DFT results

Mn₃Ni in P4/mmm by r²SCAN => heat of formation -0.14 eV atom⁻¹
Mg₈Pt₂Bi₃ in Cmmm by r²SCAN => heat of formation -0.41 eV atom⁻¹
Na₃PaHf₂S₆ in C2/m by r²SCAN => heat of formation -1.67 eV atom⁻¹
YSc₂ZnC in P4/mmm by r²SCAN => heat of formation -0.46 eV atom⁻¹
Sr2Mg2Zn3 in C2/m by r²SCAN => heat of formation -0.11 eV atom⁻¹
Ti₃Zn₃C in Fd3̄m by r²SCAN => heat of formation -0.52 eV atom⁻¹
Rb₂NpZrO₆ in Fm3̄m by r2SCAN+U => heat of formation -2.97 eV atom⁻¹
BaRhGa₂ in Cmcm by r²SCAN => heat of formation -0.63 eV atom⁻¹
La₂Si₃ in P1̄ by r²SCAN => heat of formation -0.71 eV atom⁻¹
Rb₂PbBi₂ in C2/m by r2SCAN+rVV10 => heat of formation -0.40 eV atom⁻¹
Mn₃Rh₂Te₈ in C2/m by r2SCAN+rVV10 => heat of formation -0.38 eV atom⁻¹
Rb₂PtBr₂F₄ in I4/mmm by r²SCAN => heat of formation -1.95 eV atom⁻¹